First-principles data

[PBEsol] (110) face of silicon with one hydrogen atom chemisorbed on each outermost atom, band of the bend of SiH bonded to three Si (4 modes per cell) at the reacting site after the step Si-H* + SiMe3(NMe2) → Si-SiMe3* + HNMe2, 1.3 nm² cell (remark: not checked against measurements; the product may have lower forms): infrared intensity I⊥ (per cell, field perpendicular to the surface plane) = 1.6 km/mol
[PBEsol] β-Si3N4(0001) with 6.0 NH2 and 6.0 NH per nm², band of the N-H stretch of weakly hydrogen-bonded NH bonded to two Si (one mode per cell) at the reacting site before the step N-H* + Hf(NEtMe)4 → N-Hf(NEtMe)3* + HNEtMe, 1.5 nm² cell (remark: not checked against measurements; rough, from few k-points): IR intensity per cell summed over both in-plane directions = 450 km/mol